Formula  Space group  System  Method  Remark  Result
15R-SZn  R3m, No. 160  electron transport  HSE06+SOC  -  S (300 K, doping 1e+19 cm⁻³) -118 μV K⁻¹
CaIn/amorphous SiO2  -  -  r2SCAN  a learned potential made the glass  unrelaxed W_sep 1.718 J/m2